SnPtO₄ (010) surface (Cmmm), 9.9 Å thick layer | MS0 (remark: doubtful: it includes the strain energy of another functional's geometry) | surface energy γ: 1.23 J/m²
Sn4SeSTe2 (Pm) | PBEsol | reciprocal of the direction-averaged inverse hole effective mass: 0.207 m0 | polycrystalline shear modulus in the Voigt-Reuss-Hill approximation: 19.42 GPa | VRH-averaged elastic modulus E: 48.64 GPa | max. Γ phonon freq. (computed cell): 251.6 cm⁻¹ | ΔE_mix vs. Pmc21 Sn₂STe and Pmc21 Sn₂SeTe: 0.366 meV atom⁻¹ | ν_VRH: 0.252
In₁₂C₂P₃N (P1) | r2SCAN | ρ: 6.766 g/cc | average distance from each atom to its closest neighbor: 2.458 Å | cell parameter a: 6.352 Å | lattice constant b: 7.441 Å | unit-cell edge length c: 8.240 Å | mean separation ⟨d⟩ between nitrogen and its 6 closest neighbors: 2.432 Å
Sc2V2O7 (C2/m) | HSE06 | theoretical largest spacing between adjacent energy levels near the Fermi level: 2.573 eV | theoretical E_LUMO − E_HOMO: 1.289 eV | largest local spin magnetic moment μ_spin: 0.872 Bohr magnetons
Fe₅Co (P3̄m1) | PBEsol+SOC | electronic DOS in a window of about ±0.2 eV centered on the Fermi energy: 0.823 states/eV per atom | largest local spin magnetic moment μ_spin: 2.450 Bohr magnetons | max. abs. orbital moment on a single atom: 0.074 Bohr magnetons
Ti₃CrC₄ (R3̄m), neutral vacancy on the titanium sublattice (V_Ti) (site 2 of 2), 32-atom host supercell | r2SCAN | electronic DOS in a window of about ±0.4 eV centered on the Fermi energy: 0.350 states/eV per atom | near-EF spin polarization: 30.46 % | net spin magnetisation per cell: 5.668 Bohr magnetons | largest local spin magnetic moment μ_spin: 1.758 Bohr magnetons
IrNiCu₂ (110) surface (P4mm), 7.4 Å thick layer | HSE06 | electronic DOS in a window of about ±0.2 eV centered on the Fermi energy: 0.469 states/eV per atom
Zr₄Al (001) surface (I4/m), 6.4 Å thick layer | r2SCAN | average distance from each atom to its closest neighbor: 2.975 Å | film thickness measured between the outermost atomic centers: 4.182 Å | min. internuclear distance: 2.958 Å